First-principles data

Crystal	System	Functional	Remark	Result
freestanding (-101)-oriented monoclinic HfO2 (P21/c) thin film with a thickness of 8 cation layers	with 3 × (O replaced by NH) on each face per 35 Å² cell	r2SCAN+rVV10	not checked against measurements	mean Bader charge of the cations in cation layer 1, counted inward from the surface and averaged over the two faces 2.53 e; mean Bader charge of the cations in cation layer 2, counted inward from the surface and averaged over the two faces 2.58 e; mean Bader charge of the cations in cation layer 3, counted inward from the surface and averaged over the two faces 2.64 e; mean Bader charge of the cations in cation layer 4, counted inward from the surface and averaged over the two faces 2.66 e
vacuum-separated ZrO2 (111) slab containing 2 cation planes and constructed from the non-centrosymmetric orthorhombic structure (space group Pca2_1)	polar axis c, in-plane lattice relaxed, with areas as cut, bare, faces named by its polarization as cut	r2SCAN+rVV10	not checked against measurements; the film left that phase as it relaxed, and what it became depends on the search	mean cation Bader charge QB in cation layer 1 from the positively polarised surface 2.67 e; mean cation Bader charge QB in cation layer 2 from the positively polarised surface 2.67 e
a free-standing (110) film of 8 cation layers cut from monoclinic (P21/c) Hf0.5Zr0.5O2	Hf and Zr in alternate planes, with 1 × (O replaced by NH) on each face per 38 Å² cell	r2SCAN+rVV10	not checked against measurements; sensitive to the arrangement of H	average net cation charge from Bader analysis in cation layer 1, counted from the termination with the higher vacuum level 2.56 e; average net cation charge from Bader analysis in cation layer 2, counted from the termination with the higher vacuum level 2.62 e; average net cation charge from Bader analysis in cation layer 3, counted from the termination with the higher vacuum level 2.66 e; average net cation charge from Bader analysis in cation layer 4, counted from the termination with the higher vacuum level 2.66 e; average net cation charge from Bader analysis in cation layer 5, counted from the termination with the higher vacuum level 2.66 e; average net cation charge from Bader analysis in cation layer 6, counted from the termination with the higher vacuum level 2.66 e